{"formula": "BN", "sg": "F-43m", "case": "In on B's site, neutral", "xc": "HSE06 hybrid DFT", "remark": "from a small supercell, whose images affect the defect strongly", "In-N bond length (4 nearest N atoms) [Å]": 1.90, "In–N bond-stretching force constant (4 nearest N neighbours) [eV/Å²]": 27.9}